First-principles data

[DFT (r2SCAN)] S at the Σ5 (210)[001] symmetric tilt grain boundary of Ir (fcc), substituting for Ir, 3.03 solute atoms per nm² (remark: the solute changed the boundary's structure): shortest S-Ir distance = 2.22 Å, Bader charge of the S solute = -0.25 e, expansion normal to the boundary, relative to the clean one = 0.01 Å